| Formula | Space group | Functional | Remark | E_mix (ref. Si₃C₂ and Ge₃C₂, both Cm) [meV per atom] |
|---|---|---|---|---|
| ordered Si₀.₅Ge₂.₅C₂ | Cm, No. 8 | DFT (PBEsol) | doubtful: it includes the strain energy of another functional's geometry | 55.80 |